First-principles data

compound, space group, system, method, remark, result
amorphous SiO₂ with 4.1 Si-CH₃ groups/nm², -, "S atom (in a molecule with no bond to the surface; bonded to 3 O and C) of intact adsorbed MeSO3H, coverage 0.69 per nm²", HSE06 ΔSCF on r2SCAN+rVV10 geometries, "not checked against measurements; one small patch, and a learned potential made the glass", S 2p3/2 core-level shift relative to S bonded to 3 O and C in gas-phase MeSO3H -1.62 eV
hydroxylated m-ZrO₂(-111) with 4.5 bridging OH/nm², -, "reaction OH* + BuPO3H2 → O2P(OH)Bu* + H2O (BuPO3H2 = butylphosphonic acid), 1.33 nm² cell, gas at 10 Pa", transition-state theory on ωB97M-V//r2SCAN+rVV10, not checked against measurements; an upper limit; with estimated vibrations, "Ea for desorption of the gaseous product (Arrhenius, 250 °C) 1.36 eV; log10 of the rate coefficient for desorption of the gaseous product in s⁻¹ at 250 °C 3.3"
rutile GeO₂, P4₂/mnm, "Al substitutional on Ge, in its lowest form at each charge", DD-r2SCAN, the supercell may bias an open shell's anisotropy; not checked against measurements, "rate of change of formation energy with (001) in-plane biaxial tensile strain at charge 0 -31 meV/%; strain derivative of the defect formation energy under uniaxial tension along [100], charge state 0 -8 meV/%"
amorphous InGaZnO4, -, "Zn atom (bonded to 4 O at 1.89 to 2.22 Å), defect-free, quenched sample 8", LAK on r2SCAN geometries, such values missed their lab check; a learned potential made the glass, ⁶⁷Zn NMR quadrupolar coupling parameter C_Q 38.0 MHz
bare Mo(110), -, "surface Mo atom (bonded to 10 Mo, and to O of the adsorbate; 0.1 Å above the adsorbate-free surface's top heavy atom) beside intact adsorbed NO, coverage 0.89 per nm²", PBEsol ΔSCF on r2SCAN+rVV10 geometries, -, "Mo 3d5/2 BE (vs. EF, one-point calibration to experiment) 227.82 eV; Mo 3d5/2 binding energy shift relative to the substrate peak -0.08 eV"
Ta₅Sb₄, I4/m, r2SCAN structure, r2SCAN + spin-orbit coupling + Boltzmann transport with a constant mean free path, the same calculation in r2SCAN missed its lab check, 1/(e·abs(mean RH)) at 295 K 1.61 ×10²² cm⁻³; Hall mobility at 295 K divided by the mean free path in nm 1.26 cm²/(V s)
"Ru(0001), with a quarter layer of O in hcp hollows (2×2)", -, "I atom (bonded to 3 Ru of the surface) of reacted SiH2I2 (split into HISi (on O and Ru), H (on Ru) and I (on Ru)), coverage 0.99 per nm²", r2SCAN on r2SCAN+rVV10 geometries, other products may be lower, "ground-state QTAIM charge of I -0.12 e; I Bader charge (core-hole state, incl. hole charge) 0.10 e; increase in the adsorbate's Bader electron population with the core hole (an overestimate of the charge transfer) 0.81"
silicon (100) surface in the 2×1 reconstruction with one hydrogen atom at each end of every dimer, -, "etch step (*Si)2(*SiH)Si(OH) + H2O(g) → (*Si)(*SiH)Si(OH)2 + *SiH (H2O breaking the Si-Si back bond), 1.18 nm² cell", transition-state theory on r2SCAN+rVV10, this method missed its lab check on barriers, "log10(r/s⁻¹) for barrier crossing per vacant site from the gas at 1 Torr and 25 °C -16.8; log10(r/s⁻¹) for barrier crossing per vacant site from the gas at 1 Torr and 250 °C -8.9; log10(r/s⁻¹) for barrier crossing per vacant site from the gas at 1 Torr and 600 °C -4.6; log10 of the forward rate constant (s⁻¹) at 25 °C, starting from the adsorbed reactant -14.7; log10 of the forward rate constant (s⁻¹) at 250 °C, starting from the adsorbed reactant -3.7; log10 of the forward rate constant (s⁻¹) at 600 °C, starting from the adsorbed reactant 2.2"